| crystal | space group | system | method | remark | DOS near E_F (about ±0.2 eV) [states/eV per atom] |
|---|---|---|---|---|---|
| SnPtMg₂ | P6₃/mmc, no. 194 | - | mTASK | - | 0.153 |
| AgPrSb₂(1 0 0) surface | P4/nmm, no. 129 | 4.3 Å thick film | PBEsol | doubtful | 1.930 |